Simulation summary

crystal & case & method & remark & ¹⁷O QCC (C_Q) [MHz] \\
\hline
InGaZnO$_4$ (amorphous) & O atom (bonded to 2 In and 2 Zn; 2.39 Å from the defect) at an O vacancy holding one H (charge +1; as H on metal; the missing O was bonded to 2 In and 1 Zn; nearest metals In at 2.1 Å, In at 2.1 Å, Zn at 2.3 Å, Ga at 2.9 Å and Zn at 3.1 Å) & LAK on r²SCAN geometries & such values missed their lab check; a learned potential made the glass; the structure isn't a minimum in HSE06 & 2.26 \\